Computed values

InNb4C2Se in P-6m2 by PET-OMAD-S (machine-learned potential) → heat of formation -0.64 eV/atom
Ti5Ge3 in P63/mcm by r²SCAN+D3(BJ) → density of states within about 0.4 eV of the Fermi energy 0.653 states/eV per atom